Within r2SCAN+rVV10, the band of the O-H stretch of weakly hydrogen-bonded OH bonded to Si (one mode per cell) at the reacting site before the step O-H* + InMe3 → O-InMe2* + CH4 on α-cristobalite SiO2(101) with 4.9 single silanols per nm² (1.6 nm² cell) (remark: such values missed their lab check in r2SCAN+rVV10) is found to have a harmonic wavenumber of 3697 cm-1 and a harmonic wavenumber with D in place of H of 2693 cm-1.
Within r²SCAN, interstitial O in diamond cubic Si (Fd-3m) (charge 0, C2 symmetry, local vibrational mode: the 2nd highest of 2, mostly of atoms other than the defect's O) is found to have a harmonic wavenumber of 622 cm-1 and a harmonic wavenumber (64-site cell, one k-point) of 628 cm-1.
The band of the antisymmetric Si-N stretch of NH bonded to two Si (mixed with the bend of NH bonded to two Si; motion of the slab's own bonds; 9 modes per cell) on β-Si₃N₄(0001) with 6.0 NH₂/nm² and 6.0 NH/nm² (1.5 nm² cell) was studied in rev-vdW-DF2 (remark: such values missed their lab check in r2SCAN+rVV10), where its harmonic wavenumber (intensity-weighted mean) equals 931 cm-1.
A S dopant on an O site next to a C dopant on an O site in m-hafnia (charge +4, at a 3-fold site of O, C1 symmetry, local vibrational mode: the 3rd highest of 3) was studied in r²SCAN (remark: its lab check passed, but had no case like this; may lie within the host's longitudinal optical band), where its harmonic wavenumber equals 852 cm-1 and its harmonic wavenumber (¹³C in place of ¹²C at the defect's C) equals 848 cm-1.
Within r²SCAN, H at an interstitial site next to an Al dopant on a Ga site in wurtzite gallium nitride (No. 186) (charge -1, Cs symmetry, local vibrational mode: the highest of 6) is found to have a harmonic wavenumber of 1555 cm-1 and a harmonic wavenumber (D in place of the defect's H) of 1120 cm-1.
C on O's site next to interstitial H in alpha-Al2O3 (R-3c) (charge -1, C1 symmetry, local vibrational mode: the 3rd highest of 4, an asymmetric Al-C-Al stretch) was studied in PBEsol at r2SCAN's lattice (remark: its lab check passed, but had no case like this), where its harmonic wavenumber equals 1004 cm-1.
The band of the Hf-O stretch of OH bonded to Hf and In (mixed with the In-O stretch of OH bonded to Hf and In; skeletal bend at In bonded to six O; one mode per cell) at the reacting site after the step O-H* + HfCl4 → O-HfCl3* + HCl on hydroxylated bixbyite In₂O₃(111) surface with 3.4 bridging OH/nm² (1.8 nm² cell) was studied in r2SCAN+rVV10 (remark: such values missed their lab check in r2SCAN+rVV10; the product may have lower forms), where its harmonic wavenumber equals 426 cm-1 and its harmonic wavenumber with D in place of H equals 402 cm-1.
gaseous SnI2 (name: tin diiodide) was studied in ωB97X-D3(BJ), where its harmonic wavenumber (mode 1 of 3 in ascending order) equals 64 cm-1, its harmonic wavenumber (mode 2 of 3 in ascending order) equals 215 cm-1 and its harmonic wavenumber (mode 3 of 3 in ascending order) equals 218 cm-1.
Within GGA-PBEsol, the band of the in-plane vibration of H bonded to three Ru (2 modes per cell) at the reacting site before the step F* + H* → HF (earlier: HF dissociates at a bond to H) on Ru(0001) (clean) (1.0 nm² cell) (remark: such values missed their lab check in r2SCAN+rVV10) is found to have a harmonic wavenumber (intensity-weighted mean) of 822 cm-1.
gaseous Bi(NH2)⁺ (doublet, cation of: amidobismuth) was studied in ωB97X-D3(BJ), where its harmonic wavenumber (mode 1 of 6 in ascending order) equals 584 cm-1, its harmonic wavenumber (mode 2 of 6 in ascending order) equals 698 cm-1, its harmonic wavenumber (mode 3 of 6 in ascending order) equals 725 cm-1, its harmonic wavenumber (mode 4 of 6 in ascending order) equals 1566 cm-1, its harmonic wavenumber (mode 5 of 6 in ascending order) equals 3543 cm-1 and its harmonic wavenumber (mode 6 of 6 in ascending order) equals 3651 cm-1.
Within r²SCAN, N at an interstitial site next to N at an interstitial site in 4H-silicon carbide (No. 186) (4H polytype, charge -2, Cs symmetry, local vibrational mode: the 2nd highest of 6 found about its light atoms, mainly a stretch of C-N) (remark: further local modes may be missing) is found to have a harmonic wavenumber of 1133 cm-1, a harmonic wavenumber (¹⁵N in place of ¹⁴N at both of the defect's N) of 1114 cm-1 and a harmonic wavenumber (¹³C in place of ¹²C at a C 1.44 Å from the defect's N) of 1116 cm-1.
The band of the Ge-H stretch of GeH bonded to three Si (one mode per cell) on Si0.5Ge0.5(100), with OH on each dimer's Si and H on its Ge, on alternate sides of the row (1.2 nm² cell) was studied in r2SCAN+rVV10 (remark: one random arrangement of the alloy), where its harmonic wavenumber equals 2039 cm-1, its anharmonic wavenumber (Morse estimate) equals 1958 cm-1 and its harmonic wavenumber with D in place of H equals 1452 cm-1.